Formula; Space group; System; Theory; Remark; Surface energy [J/m2]
(110)-oriented Ti2Ag surface; I4/mmm, tetragonal; d_slab = 10.4 Å; DFT-PBEsol; doubtful: it includes the strain energy of another functional's geometry; 2.0
(110)-oriented NbP surface; I41md, tetragonal; d_slab = 5.9 Å; DFT-PBE; doubtful: it includes the strain energy of another functional's geometry; 2.1
(110)-oriented ZrCd2 surface; I4/mmm, tetragonal; d_slab = 11.0 Å; PET-OMat-S (machine-learned potential); -; 1.1
TiNbInC; P-6m2; (11-20) surface, 7.9 Å film; PET-OMat-S (machine-learned potential); -; 2.1
(101)-oriented ThCr2Si2-type BaRh2As2 surface; -; d_slab = 11.5 Å; DFT-r2SCAN; doubtful: it includes the strain energy of another functional's geometry; 0.8
Na3I2Br; P-6m2; (11-20) surface, 6.5 Å film; r2SCAN+D4; doubtful: it includes the strain energy of another functional's geometry; 0.3
hexagonal InGaO3; P63/mmc; (10-10) surface, 11.4 Å film; DFT (LDA); -; 1.2
(0001)-oriented corundum-type In2O3 surface; -; d_slab = 7.4 Å; DFT-PBE; -; 1.0
(11-20)-oriented ScCuTe2 surface; P3m1, trigonal; d_slab = 8.5 Å; DFT-r2SCAN; -; 0.5
(11-20)-oriented HfWN2 surface; P-6m2, hexagonal; d_slab = 4.4 Å; PET-OMAD-S (machine-learned potential); -; 2.4
CsCd4As3; R-3m; (11-20) surface, 11.2 Å film; DFT (LDA); doubtful: it includes the strain energy of another functional's geometry; 0.5
HfTiSi4; Amm2; (010) surface, 5.4 Å film; DFT-PBE; doubtful: it includes the strain energy of another functional's geometry; 2.1